Calculated properties

Tl2Hg2NiCl8 (space group C2/m)
functional: r2SCAN+U+rVV10
V/N: 25.8 Å3/atom

BaAuSi (space group P-6m2)
functional: r2SCAN
visible light transmittance of a 10 nm film: 38 %

Sr3Ca2Au2 (space group C2/m)
functional: r2SCAN
net magnetic moment μ: 0.05 Bohr magnetons per atom

Ba4Ga2O7 (space group P21/c), C on O's site, site 2a at 0 0 0, in the growth that favours it most
functional: r2SCAN with HSE06 band edges
formation energy at the VBM for charge state +4: -6.49 eV
formation energy at the VBM for charge state +3: -3.91 eV
formation energy at the VBM for charge state +2: -2.18 eV